crystal & space group & case & theory & remark & result \\
\hline
NiSi$_2$ & - & A step (close-packed, with a square microfacet) on the (111) surface, fluorite-type, stepped (112) surface, no reconstruction, full Si-Ni-Si terrace termination, terrace width = 8.8 Å, step height = 1 layer, minimum-energy edge (PBEsol, mid-range μ), CN_min = 5 (Si), stoichiometric, values for Ni with CN = 7 (r$_{cut}$ = 2.80 Å) & DFT-PBEsol & - & displacement u$_⊥$ from the bulk lattice site (normal to the vicinal plane, positive outwards) -0.03 Å; average bond length change relative to bulk -0.3 %; occupied d-band center relative to the Fermi level -3.07 eV \\
Al$_3$Sc & - & B step (close-packed, with a triangular microfacet) on the (111) surface, L12 structure, unreconstructed, one layer high, from the vicinal (221) surface with terraces 8.3 Å wide, second lowest-energy edge termination in PBEsol at midway chemical potentials, whose least coordinated atom is Al with 7 neighbours, with 0.33 fewer Sc atoms per period than the crystal and its terraces would have, for the Sc atom with 11 neighbours within 3.46 Å & DFT-PBEsol & - & displacement u$_⊥$ from the bulk lattice site (normal to the vicinal plane, positive outwards) -0.03 Å; average bond length change relative to bulk 0.1 %; occupied d-band center relative to the Fermi level -1.59 eV \\
cubic NTi & Fm-3m, cubic & step along [011] on the (100) surface, single-height step on vicinal (7 -1 1) with 10.4 Å wide terraces, no reconstruction, PBEsol lowest-energy edge at midpoint chemical potentials, minimum coordination number 3 at N, 0.5 extra N atoms per repeat unit with respect to the bulk and terraces, average for N sites with coordination number 5 within 2.53 Å & DFT-PBEsol & - & displacement u$_⊥$ from the bulk lattice site (normal to the vicinal plane, positive outwards) 0.02 Å; average bond length change relative to bulk 0.1 % \\
Si$_2$W & - & step along [1-10] on the (110) surface, C11b structure, unreconstructed, one layer high, from the vicinal (1 1 -1) surface with terraces 7.8 Å wide, lowest-energy edge termination in PBEsol at midway chemical potentials, whose least coordinated atom is Si with 5 neighbours, with 1 more Si atom per period than the crystal and its terraces would have, for the W atom with 9 neighbours within 3.13 Å & DFT-PBEsol & - & displacement u$_⊥$ from the bulk lattice site (normal to the vicinal plane, positive outwards) -0.05 Å; average bond length change relative to bulk -0.9 %; occupied d-band center relative to the Fermi level -2.67 eV \\
cubic AlRu & Pm-3m, cubic & (211) surface plane, 15.8 Å thick slab, relaxed (1×1) surface cell, cleaved between planes 1.22 Å apart, both surfaces terminated by Ru and Al, Ru atom 1.02 Å below the topmost atom & DFT-r2SCAN & r2SCAN probably overstates the clean faces' magnetism & out-of-plane displacement Δz from the bulk site (positive outward) 0.11 Å; in-plane displacement from the bulk position 0.13 Å; Bader charge -1.74 e; closest Ru-Al contact 2.573 Å; magnetic moment on the atom 0.34 μ_B \\
cubic Cu & Fm-3m, cubic & step along [001] on the (110) surface, stepped (320) face without reconstruction, monolayer steps, 6.3 Å terrace width, mean of the 11-coordinate Cu atoms counting bonds up to 3.03 Å & DFT-PBEsol & - & displacement u$_⊥$ from the bulk lattice site (normal to the vicinal plane, positive outwards) 0.04 Å; average bond length change relative to bulk -0.3 %; occupied d-band center relative to the Fermi level -2.83 eV \\
cubic AlNi & Pm-3m, cubic & step along [1-11] on the (110) surface, vicinal (6 5 -1), 12.9 Å terraces, step height 1 ML, no reconstruction, Al site with CN = 8 for r$_{cut}$ = 2.98 Å & DFT-PBEsol & - & displacement u$_⊥$ from the bulk lattice site (normal to the vicinal plane, positive outwards) -0.06 Å; average bond length change relative to bulk -0.7 % \\
CoSi$_2$ & - & A step (close-packed, with a square microfacet) on the (111) surface, fluorite-type, stepped (113) surface, no reconstruction, full Si-Co-Si terrace termination, terrace width = 5.4 Å, step height = 1 layer, minimum-energy edge (PBEsol, mid-range μ), CN_min = 5 (Si), Si excess = 1 per period vs bulk + terraces, values for Si with CN = 7 (r$_{cut}$ = 2.76 Å) & DFT-PBEsol & - & displacement u$_⊥$ from the bulk lattice site (normal to the vicinal plane, positive outwards) -0.07 Å; average bond length change relative to bulk -2.1 % \\
MoSi2 & I4/mmm & (110) surface, C11b structure, 15.8 Å slab, relaxed in the 1×1 cell, cut between atomic planes 2.26 Å apart, with Mo and Si outermost on both sides, for the Mo atom 0.07 Å below the outermost atom & DFT-r2SCAN & - & out-of-plane displacement Δz from the bulk site (positive outward) -0.09 Å; in-plane displacement from the bulk position 0.00 Å; Bader charge 0.09 e; closest Mo-Si contact 2.508 Å \\
hexagonal Ru & P6$_3$/mmc, hexagonal & step along [-12-10] on the (10-10) surface, one-layer step derived from non-reconstructed vicinal (30-31), 12.7 Å terraces capped by a narrowly spaced plane pair, second most energetically favorable edge termination at the PBEsol level, its lowest-coordination site being Ru with 6 nearest neighbors, results for the Ru atom having 6 neighbors inside a 3.15 Å radius & DFT-PBEsol & - & displacement u$_⊥$ from the bulk lattice site (normal to the vicinal plane, positive outwards) -0.23 Å; average bond length change relative to bulk -4.0 %; occupied d-band center relative to the Fermi level -2.46 eV \\
cubic Mo & Im-3m, cubic & kink in the step along [001] on the (110) surface, averaged over molybdenum atoms having 11 neighbors within a 3.25 Å radius, from high-index (14 7 -1) without reconstruction, 10.9 Å between kinks, terraces of width 6.6 Å & DFT-PBEsol & - & displacement u$_⊥$ from the bulk lattice site (normal to the vicinal plane, positive outwards) -0.03 Å; average bond length change relative to bulk -0.3 %; occupied d-band center relative to the Fermi level -2.27 eV \\
cubic Rh & Fm-3m, cubic & B step (close-packed, with a triangular microfacet) on the (111) surface, stepped (775) face without reconstruction, monolayer steps, 14.6 Å terrace width, mean of the 9-coordinate Rh atoms counting bonds up to 3.20 Å & DFT-PBEsol & - & displacement u$_⊥$ from the bulk lattice site (normal to the vicinal plane, positive outwards) -0.05 Å; average bond length change relative to bulk -0.7 %; occupied d-band center relative to the Fermi level -2.59 eV \\
cubic Ir & Fm-3m, cubic & kink in the B step (close-packed, with a triangular microfacet) on the (111) surface, averaged over iridium atoms having 11 neighbors within a 3.25 Å radius, from high-index (13 15 7) without reconstruction, 9.5 Å between kinks, terraces of width 7.8 Å & DFT-PBEsol & - & displacement u$_⊥$ from the bulk lattice site (normal to the vicinal plane, positive outwards) 0.05 Å; average bond length change relative to bulk 0.0 %; occupied d-band center relative to the Fermi level -3.60 eV \\